DFT results

At the a mean-field microkinetic model on rev-vdW-DF2 (worse than guessing on published processes) level, thermal ALD of Ru on Ru(10-15) from Ru(acac)2(CO)2, then H2 (doses: 10 Pa for 2 s then 100 Pa for 10 s, with 5 s purges, acac: acetylacetonate) (remark: this model missed its lab check; every site acts as a step edge in the model; the precursor already loosens a ligand as it lands; the model has no sink for the precursor's carbon, so any that stays limits growth; no growth of Ru, with solid C favoured; that may be false, as this functional puts deposition too far uphill) shows a net Ru growth per cycle (300 °C) of 0.11 atoms/nm² and a net Ru growth per cycle (400 °C) of 0.070 atoms/nm².